Compound; Symmetry; Functional; Result
HfNbAg; P4/nmm; r²SCAN; "imaginary part of the interband dielectric function at 0.5 eV 34; imaginary part of the interband dielectric function at 0.75 eV 30; imaginary part of the interband dielectric function at 1 eV 26; imaginary part of the interband dielectric function at 1.25 eV 21; imaginary part of the interband dielectric function at 1.5 eV 20; imaginary part of the interband dielectric function at 2 eV 23"
LaSn₂Te₄; Cmcm; r²SCAN+rVV10; "imaginary part of the interband dielectric function at 0.5 eV 10; imaginary part of the interband dielectric function at 0.75 eV 4.0; imaginary part of the interband dielectric function at 1 eV 2.5; imaginary part of the interband dielectric function at 1.25 eV 4.6; imaginary part of the interband dielectric function at 1.5 eV 6.7; imaginary part of the interband dielectric function at 2 eV 20"
CoPt2Cu; R-3m; r²SCAN; "imaginary part of the interband dielectric function at 0.5 eV 73; imaginary part of the interband dielectric function at 0.75 eV 50; imaginary part of the interband dielectric function at 1 eV 39; imaginary part of the interband dielectric function at 1.25 eV 32; imaginary part of the interband dielectric function at 1.5 eV 27; imaginary part of the interband dielectric function at 2 eV 18"
MnCuAuZn; F-43m; r²SCAN; "imaginary part of the interband dielectric function at 3 eV 7.6; imaginary part of the interband dielectric function at 5 eV 7.0"
VMo₅; Cmmm; r²SCAN; "imaginary part of the interband dielectric function at 0.5 eV 38; imaginary part of the interband dielectric function at 0.75 eV 24; imaginary part of the interband dielectric function at 1 eV 31; imaginary part of the interband dielectric function at 1.25 eV 35; imaginary part of the interband dielectric function at 1.5 eV 36; imaginary part of the interband dielectric function at 2 eV 28"
Li3TbBi2; P-3m1; r²SCAN; "imaginary part of the interband dielectric function at 0.5 eV 0.19; imaginary part of the interband dielectric function at 0.75 eV 0.05; imaginary part of the interband dielectric function at 1 eV 0.62; imaginary part of the interband dielectric function at 1.25 eV 5.9; imaginary part of the interband dielectric function at 1.5 eV 13; imaginary part of the interband dielectric function at 2 eV 16"
Ni₃Au₂Ga₂; R3̄m; r²SCAN; "imaginary part of the interband dielectric function at 3 eV 12; imaginary part of the interband dielectric function at 5 eV 7.2"
VWCo₆; P6̄m2; r²SCAN; "imaginary part of the interband dielectric function at 3 eV 30; imaginary part of the interband dielectric function at 5 eV 8.8"
Ca₂Rh₅B₄; Fmmm; r²SCAN; "imaginary part of the interband dielectric function at 3 eV 11; imaginary part of the interband dielectric function at 5 eV 7.3"
Ca₃MgPd₃; Cmcm; r²SCAN; "imaginary part of the interband dielectric function at 0.5 eV 71; imaginary part of the interband dielectric function at 0.75 eV 49; imaginary part of the interband dielectric function at 1 eV 39; imaginary part of the interband dielectric function at 1.25 eV 21; imaginary part of the interband dielectric function at 1.5 eV 13; imaginary part of the interband dielectric function at 2 eV 7.4"
PaSc₂Fe₂; Immm; r²SCAN; "imaginary part of the interband dielectric function at 0.5 eV 51; imaginary part of the interband dielectric function at 0.75 eV 38; imaginary part of the interband dielectric function at 1 eV 31; imaginary part of the interband dielectric function at 1.25 eV 35; imaginary part of the interband dielectric function at 1.5 eV 39; imaginary part of the interband dielectric function at 2 eV 33"
CaAg3Sn3; R-3; r²SCAN; "imaginary part of the interband dielectric function at 3 eV 13; imaginary part of the interband dielectric function at 5 eV 4.2"
Pd₆ZnAl; Cmmm; r²SCAN; "imaginary part of the interband dielectric function at 3 eV 9.7; imaginary part of the interband dielectric function at 5 eV 6.9"
Pt₅P₂; C2/c; r²SCAN; "imaginary part of the interband dielectric function at 0.5 eV 62; imaginary part of the interband dielectric function at 0.75 eV 35; imaginary part of the interband dielectric function at 1 eV 37; imaginary part of the interband dielectric function at 1.25 eV 32; imaginary part of the interband dielectric function at 1.5 eV 29; imaginary part of the interband dielectric function at 2 eV 22"
Sr2Pt2O7; Fd-3m; r²SCAN; "imaginary part of the interband dielectric function at 0.5 eV 29; imaginary part of the interband dielectric function at 0.75 eV 11; imaginary part of the interband dielectric function at 1 eV 7.5; imaginary part of the interband dielectric function at 1.25 eV 3.6; imaginary part of the interband dielectric function at 1.5 eV 1.8; imaginary part of the interband dielectric function at 2 eV 1.7"
ZrRuIr2; P4/mmm; r²SCAN; "imaginary part of the interband dielectric function at 3 eV 19; imaginary part of the interband dielectric function at 5 eV 13"